DFT results

## Ru₂CoPt₄Cu (P4/mmm), -1% biaxial strain in the (001) plane
DFT (PBEsol) results
average in-plane stress (σxx + σyy)/2 (tensile > 0): -4.108 GPa